DFT results

At the r2SCAN ΔSCF on HSE06 geometries level, an Al atom (bonded to 4 N at 1.85 to 2.13 Å; 2.0 Å from the defect's centre; 0.7 Å into the Al0.25Ga0.75N from the interface at the Ga face (0001) of GaN) at interstitial H (charge +1; 2.7 Å into the Al0.25Ga0.75N from the interface at the Ga face (0001) of GaN) in a stack of fully strained Al0.25Ga0.75N on (0001) GaN (remark: atoms' shifts narrowly missed their lab check; one small model of the interface; the alloy is an ordered stand-in; the frozen core made Al's shifts 12% off in test molecules) shows an Al 2p binding energy shift with respect to the same atom without the defect of 0.93 eV.
According to B2GP-PLYP-D3(BJ)//ωB97X-D3(BJ), gaseous Ti(OtBu) (name: (tert-butoxo)titanium) (remark: a ground state's spin is unsure; spin-contaminated) has an E_el(quartet) − E_el(doublet) of 0.01 eV.
According to r2SCAN+rVV10, PH3 adsorbed on bare AlN(10-10) (coverage 1.08 per nm², intact) has a shortest P_ads–Al_surf bond distance of 2.51 Å and a maximum change in P–H bond length upon adsorption of -0.015 Å.
At the transition-state theory on RPBE//r2SCAN+rVV10 level, the etch step (*O)2Si(OH)2 + HCl(g) → (*O)2SiCl(OH) + H2O(g) (HCl replacing OH) on amorphous SiO2 (4.1 OH/nm²) (Si site with initial Si–O bond lengths of 1.60, 1.63, 1.64 and 1.64 Å, cell area 1.45 nm²) (remark: r2SCAN+rVV10 missed its lab check on barriers; one patch of a glass that a learned potential made; one site of one small amorphous model; the surface is metastable, as it has a lower form) shows a log10 of the rate in s⁻¹ at which a free site reacts over the barrier with the gas at 1 Torr, 25 °C of -19.2, a log10 of the rate in s⁻¹ at which a free site reacts over the barrier with the gas at 1 Torr, 250 °C of -9.9 and a log10 of the rate in s⁻¹ at which a free site reacts over the barrier with the gas at 1 Torr, 600 °C of -4.9.
According to PBEsol on r2SCAN geometries, interstitial La in amorphous AlN (charge state +1, E_F at midgap, averaged over the lowest-energy site of each cell) (remark: not checked against measurements; a learned potential made the glass; the glass settled further in some cells) has a solution energy referenced to bulk La of -0.61 eV and a dissolution energy with respect to a free La atom of -5.35 eV.
At the DFT-HSE06 level, the H–C complex (H_i–C_O) in α-Al2O3 (global-minimum configuration found for each charge state) (remark: not checked against measurements) shows a change in charged-state formation energy at E_F = VBM, q = -1, hydrostatic ΔV/V = -1.5% of 196 meV, a change in charged-state formation energy at E_F = VBM, q = -1, hydrostatic ΔV/V = +1.5% of -194 meV, an E_form(ε_biax = -2%) − E_form(ε_biax = 0), (001) plane, q = -1, E_F = E_V of 321 meV, an E_form(ε_biax = +2%) − E_form(ε_biax = 0), (001) plane, q = -1, E_F = E_V of -531 meV, a change in defect formation energy at -1% strain under uniaxial stress along [100] for charge state -1, most favorable orientation, Fermi level at the VBM of 49 meV and a change in defect formation energy at +1% strain under uniaxial stress along [100] for charge state -1, most favorable orientation, Fermi level at the VBM of -99 meV.
At the transition-state theory on optB88-vdW//r2SCAN+rVV10 level, bis(tert-butylimido)bis(dimethylamido)molybdenum adsorbed on a full inhibitor layer of acetic acid (bound by AcOH → C2H3O* + O* + ½ H2; 3.9 per nm²) on bare molybdenum(110) (simulation cell cross-section 1.54 nm²) (remark: not checked against measurements; with estimated vibrations) shows an Arrhenius activation energy for molecular desorption (250 °C) of 1.10 eV, a log10 of the rate constant for non-dissociative desorption in s⁻¹ at 150 °C of 6.6, a log10 of the rate constant for non-dissociative desorption in s⁻¹ at 250 °C of 9.1 and a log10 of the rate constant for non-dissociative desorption in s⁻¹ at 350 °C of 10.8.
At the DFT-r2SCAN level, an O atom (neighbours In at 2.08 Å (which has 5 O), In at 2.13 Å (5 O), In at 2.38 Å (6 O), In at 2.64 Å (6 O); 3.89 Å from the defect) at an O vacancy (charge 0; the missing O was bonded to 4 In; nearest metals In at 1.8 Å, In at 2.2 Å, In at 2.9 Å, In at 3.0 Å and In at 3.1 Å) in amorphous In2O3 (remark: such values missed their lab check; a learned potential made the glass; it may ionize in a larger cell; includes a lasting rearrangement of the glass; the sign means little, as η is near 1) shows a ¹⁷O quadrupole coupling constant (C_Q) of -4.22 MHz and an asymmetry η_Q of the quadrupole coupling tensor of 0.89.
At the RPBE + defect scattering theory level, the Cl interstitial (Cl_i) in Al2Ti in Cmmm (a < b setting) (remark: not checked against measurements; a host atom left its site as it relaxed) shows a direction-averaged residual resistivity per atomic percent in the dilute limit of 36.5 μΩ cm per at.%.
At the DFT (LDA) level, polar orthorhombic HfO2 containing Sn on 3.12% of cation sites and uncompensated V_O on 3.12% of O sites (stress-free, single Hf31SnO62 special quasirandom structure, collective polarization reversal through the nonpolar tetragonal intermediate) (remark: not checked against measurements) shows a barrier height for polarization switching of 48.3 meV per formula unit, an end-point energy difference of the switching path (final minus initial) at fixed dopant arrangement of 0.2 meV per formula unit and a P_s = ΔP/2 along the c axis of 52.8 μC cm⁻².
At the detailed balance with unit sticking on r2SCAN+rVV10//rev-vdW-DF2 level, Cl atom adsorbed on the Cu(111) surface (remark: the same calculation in rev-vdW-DF2 missed its lab check on binding energies) shows a log₁₀ of the desorption rate coefficient in s⁻¹ at 200 °C of -24.4, a log₁₀ of the desorption rate coefficient in s⁻¹ at 300 °C of -17.7 and a log₁₀ of the desorption rate coefficient in s⁻¹ at 400 °C of -12.9.
According to r2SCAN-D4//ωB97X-D3(BJ), the formation of Br⁻ and neutral InBr2(thf) by DEA to InBr3(thf) in the gas phase (thf: tetrahydrofuran) (remark: not checked against measurements) has a thermodynamic energy threshold E_thr at 0 K of 0.06 eV.
According to LAK + Boltzmann transport, ruthenium (10-10) surface (hcp) with one tantalum adatom in each surface cell (cleavage plane chosen to leave the surface layer 0.78 Å above the adjacent layer, periodic surface cell of 92 Å²) (remark: the same calculation in r2SCAN missed its lab check) has a fraction of drift momentum lost in surface scattering, 1 - p (0 if specular) of 0.727, an excess resistivity × film thickness per surface, thick-film limit, mean over current directions of 4.91 μΩ cm nm, a thickness-normalized surface resistivity contribution, Δρ·t per surface, thick film, [1-210] current direction of 6.28 μΩ cm nm, a thickness-normalized surface resistivity contribution, Δρ·t per surface, thick film, [0001] current direction of 3.54 μΩ cm nm, a σ_d (diffuse scattering, per defect) of 25.0 Å² and an excess ρ·t over the clean surface for a normalized defect density of 1 nm⁻² of 1.69 μΩ cm nm.
At the PBE0-D3(BJ)//ωB97X-D3(BJ) level, the gas-phase dissociation Al(vinyl)Cl2 → AlCl2 + C2H3 (remark: not checked against measurements) shows a bond dissociation energy at 0 K of 3.76 eV.
At the DFT-r2SCAN level, AlN in the flat-layer P6_3/mmc-type hexagonal structure (planarity imposed), with Mg on 33.3% and Ta on 16.7% of cation sites (zero external stress, random alloy modelled by one Al24Mg16Ta8N48 SQS) (remark: the same calculation in HSE06 missed its lab check) shows a calculated band gap E_g (counting any defect levels) of 1.62 eV.
At the r2SCAN+rVV10 level, polar orthorhombic ZrO2 (space group 29) with a cation-site C fraction of 6.25% (zero external stress, random alloy modelled by one Zr30C2O64 SQS) shows an effective CN of C of 3.0, a mean bond length at C sites of 1.289 Å, an effective CN of Zr of 6.6, a mean bond length at Zr sites of 2.141 Å, an effective CN of O of 3.1 and a mean bond length at O sites of 2.056 Å.